formula, space group, system, method, remark, result
CsHgGaF₆, P312, -, DFT (r2SCAN), doubtful: two programs disagree under PBEsol, harmonic average of the effective mass of holes over crystal directions 8.918 m0
C₄H₅BrN₂O, P1̄, -, optB88-vdW, -, harmonic average of the effective mass of holes over crystal directions 3.235 m0
Cd5S2Se2Te, P1, -, HSEsol, -, harmonic average of the effective mass of holes over crystal directions 0.312 m0
BN, P-6m2, -, GFN1-xTB (tight binding), doubtful, harmonic average of the effective mass of holes over crystal directions 1.855 m0
GaBr₂, C2/m, at a pressure of 3 GPa, rev-vdW-DF2, doubtful, harmonic average of the effective mass of holes over crystal directions 0.644 m0
KAl₂TaO₆, R3̄, -, DFT (r2SCAN), doubtful, harmonic average of the effective mass of holes over crystal directions 1.988 m0
Cd₂Mg₆S₅Te₃, P3m1, -1% isotropic strain within the (0001) plane, DFT (r2SCAN), -, harmonic average of the effective mass of holes over crystal directions 0.378 m0; energy difference ΔE with respect to the unstrained lattice 1.602 meV per atom; average in-plane stress (tensile positive) -0.898 GPa
C10H6Cl2N2S2, P-1, -, DFT-LDA, doubtful, harmonic average of the effective mass of holes over crystal directions 9.257 m0